α-cristobalite SiO2(101) with a single-silanol surface concentration of 4.9 × 10¹⁴ cm⁻², reaction O-BBr2* + H2O → O-BBr(OH)* + HBr (co-reactant's ligand exchange; following O-H* + BBr3 → O-BBr2* + HBr; the grafted B is bonded to one O of the surface), slab area 1.63 nm² per cell / HSE06-D3(BJ)//r2SCAN+rVV10 / E_LUMO of the reacted slab vs. vacuum (any gas-phase product removed) -1.29 eV
single Cu atom adsorbed on bare Ge(100) in the p(2×2) asymmetric-dimer reconstruction, unreacted with the surface / rev-vdW-DF2 (remark: the same calculation in r2SCAN+rVV10 missed its lab check; an atom lies within the surface) / energy required to remove the adatom from the surface to vacuum as a free atom 3.08 eV
C (P6_3/mmc, hexagonal), graphite-type structure, uniaxial tension along [10-10], all other stress components relaxed / r2SCAN+rVV10 / gap between the layers (at 0% tensile strain) 3.333 Å / gap between the layers (at 1% tensile strain) 3.333 Å / gap between the layers (at 2.5% tensile strain) 3.342 Å / gap between the layers (at 5% tensile strain) 3.347 Å / gap between the layers (at 7.5% tensile strain) 3.361 Å / gap between the layers (at 10% tensile strain) 3.362 Å
amorphous In-Ga-O with In:Ga = 1:5, In atom (with a share of the trapped electrons; neighbours O at 2.11, 2.12 and 2.13 Å; nearest metal Ga at 2.62 Å; 5.15 Å from the defect) at an O vacancy holding one H (charge -1; as H on metal; the missing O was bonded to 3 Ga; nearest metals Ga at 1.8 Å, Ga at 1.8 Å, Ga at 2.6 Å, Ga at 3.4 Å and Ga at 3.5 Å) / r2SCAN meta-GGA (remark: a learned potential made the glass; metals trap two of the electrons, and in HSE06 such forms are almost never as stable as charge +1; includes a lasting rearrangement of the glass) / number of s electrons gained within the atom's sphere on introducing the defect 0.15